Simulation summary

With GW (G₀W₀@PBE), we obtain for SSeZn2 (space group P-4m2) (+2% biaxial strain parallel to (001), zero out-of-plane strain) a computed Eg of 2.48 eV.

With DFT (LDA), we obtain for GeSe2Sn (space group Pmc21) (+1% uniaxial strain parallel to [100]) a computed Eg of 0.58 eV.

With DFT-PBE, we obtain for Mg3O4Zn (space group Cmmm) a relative energy E_rel (reference: P4/mmm structure) of -1.67 meV/atom.

Calculations on CuNaO (space group I4/mmm) ((001) in-plane biaxial strain of -1%) with DFT-PBEsol yield a conduction-band effective mass of 0.62 m₀.

With DFT-PBE, we obtain for LiSbTe2 (space group R-3m) a conduction-band effective mass of 0.15 m₀.

With Stillinger-Weber (force field), we obtain for Cd6S2SeTe3 (space group Cm) ((001) in-plane biaxial strain of +1%) a strain-induced change in total energy of 1.619 meV/atom and a mean in-plane stress (negative in compression) of 0.868 GPa.

With DFT-r2SCAN, we obtain for Co6MoTi (space group P-6m2) ((0001) in-plane biaxial strain of +1.2%) an electronic DOS in a window of about ±0.2 eV centered on the Fermi energy of 0.824 states/eV per atom, a strain-induced change in total energy of 5.461 meV/atom and a mean in-plane stress (negative in compression) of 6.184 GPa.

Calculations on EuNb2O6 (space group P4/mmm) with SevenNet-0 (machine-learned potential) yield a bulk modulus K of 173 GPa.

Calculations on MoSi6Ta2 (space group Immm) with DFT-PBE yield an electronic DOS in a window of about ±0.2 eV centered on the Fermi energy of 0.275 states/eV per atom.

With DFT-PBE, we obtain for In3N7Sc3Y (space group I4mm) (applied [110]–[001] shear of +3.6%) (remark: doubtful: the gap is so narrow that the bands may be inverted) a conduction-band effective mass of 0.24 m₀.

With DFT-PBEsol, we obtain for BeMg3O4 (space group P3m1) a directional harmonic mean hole mass ⟨1/mh*⟩⁻¹ of 3.231 m₀.

Calculations on H3O9P3Sc2 (space group P63/m) ((0001) in-plane biaxial strain of +0.75%) with DFT-PBE yield a strain-induced change in total energy of 0.109 meV/atom and a mean in-plane stress (negative in compression) of 0.252 GPa.

Calculations on Ge2Si2Ta3W (space group Pm) with SevenNet-0 (machine-learned potential) (remark: doubtful: it relaxed to a cell whose proportions differ from the given one's by over 8%) yield a lowest optical phonon frequency at Γ (imaginary shown as negative) of 70.29 cm-1.

With DFT (LDA), we obtain for HfMoNbO8Zr (space group P2) a total magnetic moment per atom of 0.23 μ_B/atom.

Calculations on GaPO4 (space group I-4) (+3.6% uniaxial strain along [110]) with rSCAN yield a conduction-band effective mass of 0.55 m₀.

Calculations on orthorhombic silicon diselenide (space group Ibam) ((100) in-plane biaxial strain of +1%) with r2SCAN+D3(BJ) yield a computed Eg of 2.07 eV. In experiments on unstrained SiSe2 (phase not stated), the band gap is 2.4 eV.